Calculated properties

formula & symmetry & method & remark & energy of mixing from PdPtNi4B2 and CoPdNi4B2 in the Amm2 structure [meV/atom] \\
\hline
monoclinic Ni$_8$PtPd$_2$CoB$_4$ & Cm & HSE03 & doubtful: it includes the strain energy of another functional's geometry & -11.87 \\